First-principles data

[r²SCAN] PtTi₄Al₅ (space group P4/m), -1.2% uniaxial strain along [001]: density of states N(E) averaged over approximately EF ± 0.2 eV = 0.554 states/eV per atom, strain energy per atom = 0.845 meV per atom, applied uniaxial stress (σ > 0 for tension) = -0.932 GPa
[HSEsol] Ru₃CoNiAl₅ (space group P4mm), at 8 GPa: density of states N(E) averaged over approximately EF ± 0.2 eV = 0.309 states/eV per atom
[r²SCAN] Sc₄RhAu₂Ga (space group R3̄m), at 3 GPa: density of states N(E) averaged over approximately EF ± 0.2 eV = 0.580 states/eV per atom
[MS1] SrAu3Ni2 (space group P6/mmm) (remark: doubtful: the cells may be in different spin or electronic states, so their differences needn't come from the stated change): density of states N(E) averaged over approximately EF ± 0.2 eV = 0.467 states/eV per atom